Simulation summary

low-density amorphous InGaZnO4 (5.53 g/cm³), O atom (bonded to 1 In, 1 Ga and 1 Zn; 2.79 Å from the defect) at an O vacancy (charge +2; the missing O was bonded to 1 In, 2 Ga and 1 Zn; nearest metals In at 2.4 Å, Ga at 2.5 Å, Zn at 2.5 Å, Ga at 2.7 Å and Ga at 3.3 Å) by DFT (r2SCAN) (remark: such values missed their lab check; a learned potential made the glass) -> ¹⁷O NMR quadrupolar coupling parameter C_Q 4.96 MHz, ηQ 0.45
one W atom on free-standing monolayer 1H-MoS2 with Re in place of one Mo by RPBE on r²SCAN+rVV10 geometries (remark: not checked against measurements; a trap on the path costs more to leave) -> activation energy for penetration of the sheet from the site where it lands 2.60 eV
HfZrO4 in Pc, Al on Hf's site next to Al on Zr's site, polar orthorhombic phase, Hf and Zr in alternate (001) planes, charge -2 by DFT (r2SCAN) (remark: such values missed their lab check) -> initial-state O 1s BE shift vs. pristine bulk (one atom, 1.4 Å from defect center) -1.17 eV, initial-state O 1s BE shift vs. pristine bulk (one atom, 1.7 Å from defect center) -0.51 eV, initial-state O 1s BE shift vs. pristine bulk (one atom, 2.2 Å from defect center) -0.42 eV, initial-state O 1s BE shift vs. pristine bulk (one atom, 2.4 Å from defect center) -0.47 eV, initial-state O 1s BE shift vs. pristine bulk (one atom, 2.6 Å from defect center) -0.42 eV, initial-state O 1s BE shift vs. pristine bulk (one atom, 2.7 Å from defect center) -0.70 eV
Sc/Ta co-doped orthorhombic Pbcn HfO2 with 6.25% Sc and 6.25% Ta on the cation sites, zero stress, one Hf28Sc2Ta2O64 special quasirandom structure (SQS) by HSE06 on r²SCAN+rVV10 geometries (remark: not checked against measurements) -> total energy difference with respect to the polar Pca2_1 polymorph -16.4 meV per formula unit